## O vacancy near the SiO2/Si3N4 interface, 4.1 Å deep in the a-SiO2 layer measured from interface 2, bonded to 2 Si
HISS results
remark: one site in one model; a metastable level in HSE06; not converged with the cell's size; the same calculation in HSE06 missed its lab check
transition level above valence band of amorphous Si3N4 (0/-1): 2.23 eV